Simulation summary

Formula	Space group	System	Theory	Remark	Mean electron mass [electron masses]
tetragonal PbTiO3	P4mm, no. 99	-	rev-vdW-DF2	doubtful	0.81
ordered Zr0.25Ti0.75O2	Cm, no. 8	-3% biaxial strain in the (100) plane, other dimensions held	GFN1-xTB (tight binding)	doubtful	2.68